Calculated properties

- KLiCu2Te2 (C2/m, no. 12): r2SCAN mean Bader charge (K) 0.81 e, mean Bader charge (Li) 0.87 e, mean Bader charge (Cu) 0.15 e, mean Bader charge (Te) -0.99 e
- Na2BeBr4 (Pnma): r2SCAN+rVV10 mean Bader charge (Na) 0.88 e, mean Bader charge (Be) 1.69 e, mean Bader charge (Br) -0.86 e
- PuTi2O6 (C2/m): r2SCAN+U mean Bader charge (Pu) 2.57 e, mean Bader charge (Ti) 2.39 e, mean Bader charge (O) -1.23 e
- CsLiIn2I8 (P-3, no. 147): r2SCAN+rVV10 mean Bader charge (Cs) 0.86 e, mean Bader charge (Li) 0.91 e, mean Bader charge (In) 1.14 e, mean Bader charge (I) -0.51 e
- PbAcInCl6 (P42nm): r2SCAN+rVV10 mean Bader charge (Pb) 1.37 e, mean Bader charge (In) 0.83 e, mean Bader charge (Ac) 2.27 e, mean Bader charge (Cl) -0.74 e
- K2As (R-3m, no. 166): r2SCAN+rVV10 mean Bader charge (K) 0.72 e, mean Bader charge (As) -1.44 e
- C18H15AlCl3P (P-1, no. 2): r2SCAN+rVV10 mean Bader charge (Al) 2.41 e, mean Bader charge (C) -0.14 e, mean Bader charge (P) 1.57 e, mean Bader charge (H) 0.07 e, mean Bader charge (Cl) -0.83 e
- LaI2 (I4/mmm): r2SCAN+rVV10 mean Bader charge (La) 1.41 e, mean Bader charge (I) -0.71 e